With PBEsol on HSE06 geometries, we obtain for antisite B on the N sublattice in BN (boron nitride) [#216] (q = +1, S = 1/2, approximate Cs symmetry) (remark: the ground state is unsure) a total net spin on boron atoms of 0.68 electrons and a total net spin on nitrogen atoms of 0.32 electrons.